DFT (r2SCAN) run on Fe2TiO5 (ferric titanate) in C2/c, neutral point defect V_O, oxygen-rich environment finished: defect formation enthalpy ΔHf = 3.91 eV
DFT (r2SCAN) run on Zn3CrN4 in Pmn2_1, neutral point defect V_N, nitrogen-rich environment finished: defect formation enthalpy ΔHf = 1.91 eV
r²SCAN+rVV10 run on AgCuZnSiTe4 in I-4, neutral Cu vacancy, Cu-rich finished: defect formation enthalpy ΔHf = -0.01 eV
DFT (r2SCAN) run on HoPt2Si in Pnma, neutral Ho vacancy, Ho-rich finished: defect formation enthalpy ΔHf = 4.12 eV
DFT (r2SCAN) run on Cu2CdSiSe3S in Cm, neutral point defect V_Cu, copper-rich environment finished: defect formation enthalpy ΔHf = 0.26 eV
r²SCAN+rVV10 run on Ti8O13 in R-3, neutral point defect V_Ti, titanium-rich environment finished: defect formation enthalpy ΔHf = 2.50 eV
DFT (r2SCAN) run on gadolinium aluminate perovskite in Pnma, neutral point defect V_Al, aluminum-rich environment finished: defect formation enthalpy ΔHf = 13.01 eV
DFT (r2SCAN) run on HfNb2C3 in C2/m, neutral point defect V_C, carbon-rich environment finished: defect formation enthalpy ΔHf = 0.56 eV
r²SCAN+U run on dolomite-type MnSn(BO3)2, neutral point defect V_O, oxygen-rich environment finished: defect formation enthalpy ΔHf = 5.61 eV
DFT (r2SCAN) run on LiSnTe2 in C2/c, neutral Sn vacancy, Sn-rich finished: defect formation enthalpy ΔHf = 1.27 eV
r²SCAN+rVV10 run on BaPd3S4 in Pm-3n, neutral point defect V_Pd, palladium-rich environment finished: defect formation enthalpy ΔHf = 2.30 eV
r²SCAN+U run on Li4MnW3O12 in P1, neutral point defect V_O, oxygen-rich environment finished: defect formation enthalpy ΔHf = 4.66 eV
r²SCAN+U run on Cr2TeO6 in P4_2/mnm, neutral point defect V_O, oxygen-rich environment finished: defect formation enthalpy ΔHf = 3.71 eV
r²SCAN+rVV10 run on Ag2CdSnSeS3 in Cm, neutral point defect V_Se, selenium-rich environment finished: defect formation enthalpy ΔHf = 1.63 eV
DFT (r2SCAN) run on Y3AlO6 in Cmc21, neutral O vacancy, O-rich finished: defect formation enthalpy ΔHf = 6.61 eV
DFT (r2SCAN) run on La2Pt4In3 in C2/m, neutral point defect V_La, lanthanum-rich environment finished: defect formation enthalpy ΔHf = 4.26 eV
DFT (r2SCAN) run on Mg2ZnO3 in P-3m1, neutral O vacancy, O-rich finished: defect formation enthalpy ΔHf = 5.71 eV
r²SCAN+U run on Ba3Ru2O9 in R-3m, neutral point defect V_O, oxygen-rich environment finished: defect formation enthalpy ΔHf = 0.29 eV
HSE06+D3 run on InSb3Se6 in P2_1/m, neutral point defect V_Se, selenium-rich environment finished: defect formation enthalpy ΔHf = 1.64 eV
DFT (r2SCAN) run on Ba2Nb5O9 in P4/mmm, neutral O vacancy, O-rich finished: defect formation enthalpy ΔHf = 6.43 eV
DFT (r2SCAN) run on MgSnN2 in Pna21, neutral N vacancy, N-rich finished: defect formation enthalpy ΔHf = 1.90 eV
r²SCAN+rVV10 run on defect chalcopyrite zinc indium telluride, neutral point defect V_In, indium-rich environment finished: defect formation enthalpy ΔHf = 2.63 eV
r²SCAN+rVV10 run on AgTe2 in Pa-3, neutral point defect V_Ag, silver-rich environment finished: defect formation enthalpy ΔHf = 0.85 eV
DFT (r2SCAN) run on Cu6GaO8 in Fm-3m, neutral point defect V_O, oxygen-rich environment finished: defect formation enthalpy ΔHf = 1.89 eV